Task: estimate the HSE06 hybrid DFT result for Sc3Ni2Hg intermetallic (No. 123) (fixed Sc3Ni2Zn cell).
Answer: lowest Γ-point phonon frequency excluding acoustic modes (imaginary reported as negative) 71.90 cm-1

Task: estimate the GGA-PBEsol result for PbSiO3 (No. 221).
Answer: lowest Γ-point phonon frequency excluding acoustic modes (imaginary reported as negative) 133.8 cm-1

Q: What does r2SCAN meta-GGA give for TiCr5 intermetallic (No. 12) ((010) biaxial strain, ε∥ = -2.4%, ε⊥ = 0)?
A: The lowest Γ-point phonon frequency excluding acoustic modes (imaginary reported as negative) is 233.5 cm-1.

Task: estimate the rVV10 result for LiH2N (No. 113).
Answer: lowest Γ-point phonon frequency excluding acoustic modes (imaginary reported as negative) 193.8 cm-1

Q: What does r2SCAN meta-GGA give for Hf3GeO8 (No. 215)?
A: The lowest Γ-point phonon frequency excluding acoustic modes (imaginary reported as negative) is 106.5 cm-1, the orientation-averaged phonon thermal conductivity at 300 K is 7.128 W/(m·K) and the orientation-averaged phonon thermal conductivity at 300 K for isotopically pure material is 7.149 W/(m·K).

Q: What does EAM (force field) give for TiMo2 intermetallic (No. 63)?
A: The lowest Γ-point phonon frequency excluding acoustic modes (imaginary reported as negative) is 126.0 cm-1.

Q: What does r2SCAN meta-GGA give for BaCuSn3 intermetallic (No. 107)?
A: The lowest Γ-point phonon frequency excluding acoustic modes (imaginary reported as negative) is 67.80 cm-1.

Q: What does GGA-PBEsol give for Ga2AlPSb2 (P3m1)?
A: The lowest Γ-point phonon frequency excluding acoustic modes (imaginary reported as negative) is 38.48 cm-1, the orientation-averaged phonon thermal conductivity at 300 K is 18.67 W/(m·K), the κL perpendicular to c at 300 K is 19.93 W/(m·K), the lattice thermal conductivity parallel to c (300 K) is 16.14 W/(m·K) and the orientation-averaged phonon thermal conductivity at 300 K for isotopically pure material is 18.96 W/(m·K).

Q: What does r2SCAN meta-GGA give for the tin carbide Sn7C (No. 215) ([001], [110] shear strain component = +4.5%)?
A: The lowest Γ-point phonon frequency excluding acoustic modes (imaginary reported as negative) is 42.98 cm-1.

Task: estimate the r2SCAN+D3(BJ)-ATM result for the strontium gallium oxide SrGa2O4 (No. 62).
Answer: lowest Γ-point phonon frequency excluding acoustic modes (imaginary reported as negative) 87.37 cm-1, mean electronic dielectric constant ε∞ 4.035 and directionally averaged long-wavelength refractive index 2.009

Task: estimate the r2SCAN meta-GGA result for the lithium zirconium selenide LiZrSe2 (No. 164) (uniaxial [0001] strain of -0.75%).
Answer: lowest Γ-point phonon frequency excluding acoustic modes (imaginary reported as negative) 144.8 cm-1

Q: What does GGA-PBEsol give for t-LaVO4?
A: The lowest Γ-point phonon frequency excluding acoustic modes (imaginary reported as negative) is 80.50 cm-1, the orientation-averaged phonon thermal conductivity at 300 K is 7.859 W/(m·K), the κL perpendicular to c at 300 K is 7.057 W/(m·K), the lattice thermal conductivity parallel to c (300 K) is 9.461 W/(m·K) and the orientation-averaged phonon thermal conductivity at 300 K for isotopically pure material is 7.864 W/(m·K).

Task: estimate the SevenNet-l3i5 (machine-learned potential) result for NaRb2TeF (No. 123).
Answer: lowest Γ-point phonon frequency excluding acoustic modes (imaginary reported as negative) -65.26 cm-1

Task: estimate the SevenNet-0 (machine-learned potential) result for the magnesium cadmium mercury telluride MgCdHg4Te6 (No. 156).
Answer: lowest Γ-point phonon frequency excluding acoustic modes (imaginary reported as negative) 14.08 cm-1

Q: What does GGA-PBEsol give for Y2CuZnBi2O2 (No. 115)?
A: The lowest Γ-point phonon frequency excluding acoustic modes (imaginary reported as negative) is 51.67 cm-1.

Q: What does GGA-PBEsol give for ordered TaHfGe0.5Si0.5 (No. 99)?
A: The lowest Γ-point phonon frequency excluding acoustic modes (imaginary reported as negative) is 53.05 cm-1.

Task: estimate the PET-OMat-S+D3(BJ) (machine-learned potential) result for BAlAs2 (No. 25) ((001) biaxial strain, ε = -3%).
Answer: lowest Γ-point phonon frequency excluding acoustic modes (imaginary reported as negative) 39.27 cm-1

Task: estimate the PET-OMat-S (machine-learned potential) result for ordered In1.5Al0.5AsBi (No. 156).
Answer: lowest Γ-point phonon frequency excluding acoustic modes (imaginary reported as negative) 20.28 cm-1

Task: estimate the GGA-PBEsol result for ordered PbS0.8Se0.2 (No. 139).
Answer: lowest Γ-point phonon frequency excluding acoustic modes (imaginary reported as negative) 25.86 cm-1

Q: What does r2SCAN meta-GGA give for CuAu-ordered Ga0.5Al0.5As (No. 115) (at 2 gigapascals)?
A: The lowest Γ-point phonon frequency excluding acoustic modes (imaginary reported as negative) is 89.35 cm-1, the orientation-averaged phonon thermal conductivity at 300 K is 47.88 W/(m·K), the κL perpendicular to c at 300 K is 49.57 W/(m·K) and the orientation-averaged phonon thermal conductivity at 300 K for isotopically pure material is 48.74 W/(m·K).
When Ga0.5Al0.5As (alloy, F-43m) at ambient pressure is measured, the thermal conductivity is 11 W/(m K) (alloy).

Task: estimate the GGA-PBEsol result for MgHg3Te4 (P-43m).
Answer: lowest Γ-point phonon frequency excluding acoustic modes (imaginary reported as negative) 17.77 cm-1, orientation-averaged phonon thermal conductivity at 300 K 1.186 W/(m·K) and orientation-averaged phonon thermal conductivity at 300 K for isotopically pure material 1.189 W/(m·K)

Q: What does GGA-PBEsol give for Ti2RhNi (P4/mmm)?
A: The lowest Γ-point phonon frequency excluding acoustic modes (imaginary reported as negative) is 78.19 cm-1.

Q: What does r2SCAN meta-GGA give for NbSi3C4 (No. 160)?
A: The lowest Γ-point phonon frequency excluding acoustic modes (imaginary reported as negative) is 56.64 cm-1.

Q: What does r2SCAN meta-GGA give for ordered Ga0.75Al0.25P0.5Sb0.5 (No. 35)?
A: The lowest Γ-point phonon frequency excluding acoustic modes (imaginary reported as negative) is 70.79 cm-1.